Calculated properties

Within HISS, a missing Ca atom (v_Ca) in calcium fluoride (CaF2) [Fm-3m] (total magnetic moment 0 μB for q = 0 and 1 μB for q = -1) (remark: a lower electronic state was found; one vibration describes it poorly; such values missed their lab check) is found to have a mean number of phonons emitted (Huang–Rhys factor) on relaxing in charge state 0 from the charge -1 geometry of 120, an effective phonon energy ħΩ in charge state 0, along the 0/-1 configuration coordinate of 27 meV, a mean number of phonons emitted (Huang–Rhys factor) on relaxing in charge state -1 from the charge 0 geometry of 150 and an effective phonon energy ħΩ in charge state -1, along the 0/-1 configuration coordinate of 39 meV.